First-principles data

orthorhombic La2Pd3Si5 [Ibam, #72] by r²SCAN, from the optical spectrum => plasma energy of the free electrons 3.33 eV
orthorhombic BaSnS3 [Pnma, #62] by r2SCAN meta-GGA => shear modulus 27 GPa, Young's modulus 70 GPa
tetragonal Na4Li3Se [P4/nmm, #129] by r2SCAN meta-GGA => bulk modulus 11 GPa
cubic Zr6Ta2Ir5Ag3Sn6Ge2 [I-43m, #217] by r²SCAN, on the structure from HSEsol, of the electrons alone, at long wavelengths => refractive index in r2SCAN 4.224, birefringence in r2SCAN 0.000
tetragonal Ni14GaAs(001) [P4/mmm, #123] by r2SCAN meta-GGA => surface energy 1.88 J/m2
alpha-ZnP2O6, start: r²SCAN by GW (G0W0@r²SCAN) => theoretical band gap 8.55 eV
orthorhombic BaIn2O4(001) [Pna21, #33] by r2SCAN meta-GGA (remark: may be polar) => surface energy 0.91 J/m2
Ag2PdO2 [Immm] by HSE06+D3 => energy of formation -0.17 eV/atom
Zr8N7 [P4/mmm] by anisotropic Eliashberg theory in r²SCAN => superconducting temperature by anisotropic Eliashberg theory in r2SCAN 6.4 K
tetragonal Na3BeF5(101) [I4/mcm, #140] by r2SCAN meta-GGA => ionization energy 7.25 eV
orthorhombic Sr2CuO3 [Immm, #71] by r²SCAN+U => density 5.47 g/cm³, energy above competing phases -30 meV/atom
tetragonal TaSiAs [P4/nmm, #129], spin-orbit: if heavy by the Boltzmann equation for a metal (on r²SCAN's electron-phonon coupling, with PBEsol's spin-orbit correction) => phonon-limited resistivity at 300 K in r2SCAN, with any correction for spin-orbit coupling 61.46 μΩ cm, phonon-limited resistivity at 300 K along the best direction 58.95 μΩ cm, ratio of the highest to the lowest resistivity by direction 1.14, mean free path of electrons at 300 K in r2SCAN, with any correction for spin-orbit coupling 7.3 nm, Drude lifetime of the electrons at 300 K in r2SCAN, with any correction for spin-orbit coupling 16.1 fs, resistivity at 300 K of a square wire 8 nm wide in r2SCAN, with any correction for spin-orbit coupling 109.8 μΩ cm
trigonal Hf2Pt4InSn [P-3m1, #164] by r2SCAN meta-GGA => energy of formation -0.92 eV/atom
Ac2Si2O7 [P-1], temperature: 300 by Boltzmann equation in PET-MAD, on a structure that the potential relaxed and DFT didn't => share of the lattice thermal conductivity that is tunnelling between modes at 300 K by the Boltzmann equation in a learned potential 25.62 %, share of the heat-carrying phonons' scattering that is by four-phonon collisions at 300 K by the Boltzmann equation in a learned potential 10.9 %, free path beyond which half of the heat is carried at 300 K by the Boltzmann equation in a learned potential 8.9 nm, lattice thermal conductivity along a at 300 K by the Boltzmann equation in a learned potential 1.30 W/(m K), lattice thermal conductivity along b at 300 K by the Boltzmann equation in a learned potential 1.27 W/(m K), lattice thermal conductivity along c at 300 K by the Boltzmann equation in a learned potential 1.00 W/(m K)
cubic V6GeAs [Pm-3, #200] by r²SCAN+rVV10 => density 7.21 g/cm³, energy above competing phases -5 meV/atom, cohesive energy 5.06 eV/atom, states at Fermi level 0.97 per eV per atom
Mg3Rh4Al [R-3m] by r2SCAN meta-GGA => resistivity at 300 K of a square wire 8 nm wide in r2SCAN, with any correction for spin-orbit coupling 16.2 μΩ cm, Drude lifetime of the electrons at 300 K in r2SCAN, with any correction for spin-orbit coupling 26.3 fs, phonon-limited resistivity at 77 K by Ziman's formula in r2SCAN, with any correction for spin-orbit coupling 0.71 μΩ cm, plasma energy in r2SCAN, with any correction for spin-orbit coupling 6.35 eV, rise of the phonon-limited resistivity with temperature at 300 K in r2SCAN, with any correction for spin-orbit coupling 0.367 % per K, ratio of the highest to the lowest resistivity by direction in r2SCAN, with any correction for spin-orbit coupling 1.09
monoclinic CaV4O11 [C2/m, #12] by r2SCAN meta-GGA => density 3.09 g/cm³, energy above competing phases 15 meV/atom, cohesive energy 5.90 eV/atom
trigonal Sr6Ca2YO9 [P-3m1, #164] by r²SCAN+rVV10 => density 4.91 g/cm³, energy above competing phases 56 meV/atom, cohesive energy 5.64 eV/atom, states at Fermi level 0.08 per eV per atom
triclinic Tl2Ba2Bi2Mg11F34 [P-1, #2], temperature: 300 by Boltzmann equation in PET-MAD, on a structure that the potential relaxed and DFT didn't => share of the lattice thermal conductivity that is tunnelling between modes at 300 K by the Boltzmann equation in a learned potential 60.30 %, share of the heat-carrying phonons' scattering that is by four-phonon collisions at 300 K by the Boltzmann equation in a learned potential 7.5 %, free path beyond which half of the heat is carried at 300 K by the Boltzmann equation in a learned potential 6.3 nm, lattice thermal conductivity along a at 300 K by the Boltzmann equation in a learned potential 1.16 W/(m K), lattice thermal conductivity along b at 300 K by the Boltzmann equation in a learned potential 1.14 W/(m K), lattice thermal conductivity along c at 300 K by the Boltzmann equation in a learned potential 1.07 W/(m K)
GeSiAs2 [R3m], temperature: 300 by r²SCAN+D4 => lattice thermal conductivity along c at 300 K by the Boltzmann equation in r2SCAN 2.87 W/(m K)
monoclinic Mg2NiO3 [C2/m, #12] by r²SCAN+U => bulk modulus 181 GPa
trigonal CuReO4 [P3121, #152], temperature: 300 by Boltzmann equation in PET-MAD, on a structure that the potential relaxed and DFT didn't => mean width of the phonons, as a share of their frequency, at 300 K by the Boltzmann equation in a learned potential 39.30 %
monoclinic Rb3MoO4 [P21/c, #14] by r²SCAN+U => bulk modulus 29 GPa
cubic Li2PdCuH6 [Fm-3m, #225], spin-orbit: if heavy by linear response in r²SCAN => electron-phonon coupling λ in r2SCAN, with any correction for spin-orbit coupling 0.85
rhombohedral AgPd2Al5O10H2 [R-3m, #166] by r2SCAN meta-GGA => width of the hyperbolic range of photon energy 0.71 eV, chroma C* 1, lightness L* 44, redness a* 0.00, yellowness b* 0.0, least plasma energy over polarisations 0.02 eV
cubic HfMo2 [Fd-3m, #227] by G0W0@r²SCAN => lifetime of electrons at 2 eV by G0W0 11.1 fs, inelastic mean free path of electrons at 2 eV by G0W0 3.5 nm, inelastic mean free path of electrons at 5 eV by G0W0 0.6 nm, lifetime of holes at 2 eV by G0W0 6.9 fs, inelastic mean free path of holes at 2 eV by G0W0 2.0 nm
K2BeSi4 [F-43m] by HSE06 hybrid DFT => theoretical least direct gap 2.23 eV
monoclinic Y2GeO5 [C2/c, #15] by HSE06 hybrid DFT => theoretical least direct gap 5.87 eV, density 4.82 g/cm³, energy above competing phases -14 meV/atom; vs lab value: Y2GeO5 (phase not stated): density = 4.83 g/cm³
orthorhombic ThOs2P2 [Pnma, #62] by r2SCAN meta-GGA => energy of formation -0.90 eV/atom
rhombohedral LaYZnGaGeAsO2 [R3m, #160] by r²SCAN+rVV10 => volume 18.5 Å³/atom
orthorhombic Dy3NiGe2 [Pnma, #62] by r2SCAN meta-GGA (remark: 4f moments left out; the magnetic order is undecided) => net moment 0.14 μB/atom
MnFe2GeN [I4/mcm] by r2SCAN meta-GGA => volume 11.8 Å³/atom